| Crystal | Symmetry | Case | Functional | Remark | Result | measured |
|---|---|---|---|---|---|---|
| PbCdZn2Se4 | I-4 | - | PBEsol | - | effective mass of electrons 0.30 m0 | - |
| Mg3AuAg2 | P-3m1 | V_Ag^{0} center (site 1 of 3), 36-site supercell, all Δμ = 0 relative to the elemental phases | MS-B86bl | doubtful: it includes the strain energy of another functional's geometry | formation energy 0.49 eV | - |
| CaMg2Rh | Pnma | (0 1 0)-oriented surface, 11.7 Å thick film | HISS | doubtful: it includes the strain energy of another functional's geometry | surface energy per unit area 0.82 J m-2 | - |
| MgZn5S5Se | P3m1 | V_S^{0} center (site 3 of 5), 36 atoms/cell | r2SCAN | - | average outward displacement of the defect's nearest neighbors -0.199 angstrom; largest atomic shift in the host crystal 0.525 angstrom | - |
| Ca6Al2O | C2/m | N_O center, 1 out of 4 | r2SCAN | - | substitution energy 3.38 eV | - |
| CrPdP | - | slab model of the (10-10) surface, ~11 Å thick, outermost Cr replaced by W | HSE06 | - | computed E_g 0.00 eV | - |
| La3Se2S | P-3m1 | neutral Se-on-S antisite, 24-atom cell | r2SCAN | - | average outward displacement of the defect's nearest neighbors 0.080 angstrom; largest atomic shift in the host crystal 0.080 angstrom | - |
| Ta5W4Al | P4/mmm | (1 0 1)-oriented surface, 9.6 Å thick film | r2SCAN | - | density of states N(E) averaged over approximately E_F ± 0.2 eV 0.680 states/eV per atom | - |
| zircon LuVO4 | - | Ru_V center, 1 out of 6 | r2SCAN | - | net magnetic moment of the simulation cell (spin only) 1 Bohr magnetons; largest single-site spin moment (m_max) 0.533 Bohr magnetons | - |
| delafossite AgAlO2 | R-3m | Hg_Ag center, 1 out of 7 | LDA | doubtful: it includes the strain energy of another functional's geometry | substitution energy 0.80 eV | - |
| ZrNiCu4 | F-43m | V_Zr^{0} center, 24 atoms/cell | HISS | - | density of states N(E) averaged over approximately E_F ± 0.4 eV 0.374 states/eV per atom | - |
| Hf5CoZn4 | P4/mmm | - | PBEsol | - | bulk modulus B_0 136 GPa | - |
| In2GeSTe2 | I4mm | (110) surface, 5.9 Å film | PBEsol | - | surface energy per unit area 0.17 J m-2 | - |
| Zn2InSb2 | P-3m1 | (11-20)-oriented surface, 4.3 Å thick film | HSE06 | doubtful: it includes the strain energy of another functional's geometry | surface energy per unit area 0.35 J m-2 | - |
| Zr6RuTe2 | P31m | Te_i^{0} center, 27 atoms/cell | PBEsol | - | density of states N(E) averaged over approximately E_F ± 0.4 eV 0.738 states/eV per atom | - |
| chalcopyrite AgAlSe2 | - | P_Se center, 1 out of 16 | DD-r2SCANH | - | computed largest gap near E_F 1.366 eV; computed energy separation between the highest filled and lowest empty states 1.359 eV; net magnetic moment of the simulation cell (spin only) 1 Bohr magnetons; largest single-site spin moment (m_max) 0.357 Bohr magnetons | undoped AgAlSe2 (chalcopyrite, I-42d): band gap = 2.55 eV |
| Sc2Pt4AlSi3 | P-4m2 | - | HSE06 | - | density of states N(E) averaged over approximately E_F ± 0.4 eV 0.387 states/eV per atom | - |
| HfNb2Se6 | - | Sb_Nb center in a sheet, 1 out of 6 | HSE06 | - | work function 5.39 eV | - |
| TaCoAl2 | P4/mmm | V_Al^{0} center, 32-site supercell, all Δμ = 0 relative to the elemental phases | MACE-MPA-0 (machine-learned potential) | - | formation energy 3.02 eV | - |
| Mo2Si3C5 | Imm2 | (0 1 0)-oriented surface, 22.9 Å thick film | r2SCAN+SOC | doubtful: it includes the strain energy of another functional's geometry | surface energy per unit area 1.61 J m-2 | - |
| BaPdSnSi2 | I4mm | Si_Sn^{0} center, 25 atoms/cell | PBEsol | - | density of states N(E) averaged over approximately E_F ± 0.4 eV 0.346 states/eV per atom | - |
| Pt2Cu | - | slab model of the (0001) surface, ~13 Å thick, outermost Pt replaced by Ni | MS0 | - | computed E_g 0.00 eV | - |
| CsPSSe2 | Immm | Bi_Se center, 1 out of 16 | r2SCAN | - | net magnetic moment of the simulation cell (spin only) 1 Bohr magnetons; largest single-site spin moment (m_max) 0.284 Bohr magnetons | - |
| Sc3Zn4Al2 | C2/m | (001) surface, 14.5 Å film | r2SCAN | - | work function 3.79 eV | - |
| HfInSe2 | R3m | (11-20)-oriented surface, 5.4 Å thick film | HSE06 | - | work function 4.16 eV | - |
| Ga3Al10Zn2P6As9 | Cm | far pair | PBEsol | doubtful | pairwise interaction energy ΔE_int (positive = repulsive) 0.026 eV | - |
| ordered Mg0.5Zn0.5S | Pmn21 | (1 1 0)-oriented surface, 10.1 Å thick film | r2SCAN | - | conduction band minimum below the vacuum level 3.02 eV | - |
| ScTaCo2Bi2 | Pmn21 | (1 1 0)-oriented surface, 7.7 Å thick film | r2SCAN | - | conduction band minimum below the vacuum level 3.66 eV | - |
| Cr4Rh4Ni5 | I4/m | - | r2SCAN+rVV10 | - | density of states N(E) averaged over approximately E_F ± 0.4 eV 1.194 states/eV per atom | - |
| TiMo3 | Fm-3m | (1 1 0)-oriented surface, 6.6 Å thick film | LDA | - | work function 5.06 eV | - |
| ScHfPd6 | P63/mmc | V_Hf^{0} center, 32 atoms/cell | r2SCAN | - | average outward displacement of the defect's nearest neighbors -0.024 angstrom; largest atomic shift in the host crystal 0.125 angstrom | - |
| Zn2VO4 | Imma | In_Zn center (6-fold site), 1 out of 8 | PBEsol | - | substitution energy 0.23 eV | - |